crystal	space group	case	method	density of states within about 0.2 eV of the Fermi level [states/eV per atom]
hexagonal WSnSe4	P-6m2, #187	-	rev-vdW-DF2	0.323
hexagonal Cr2CN	P-6m2, #187	ε_biax = +2.4% in the (10-10) plane	revPBE	0.491